Calculated properties

Formula, System, Theory, Length of the Ta-F bond being cleaved [Å], Mayer bond order of the scissile tantalum–fluorine bond, Length of the Ge-H bond being cleaved [Å], Mayer bond order of the scissile germanium–hydrogen bond, Incipient Ta–H bond distance [Å], Mayer bond order of the developing tantalum–hydrogen bond
the transition state of the gas-phase ligand exchange TaF5 + GeH4 → TaHF4 + GeH3F, singlet path, ωB97X-D3(BJ), 2.05, 0.53, 1.86, 0.37, 1.88, 0.55